Simulation summary

Formula  Symmetry  Theory  Modulus of rigidity (G) [GPa]  E [GPa]
LaFeTeO$_{6}$  P$\bar{3}$1c, No. 163  r2SCAN  55  146
SrCu$_{2}$GeSe$_{4}$  Ama2, No. 40  r2SCAN  25  64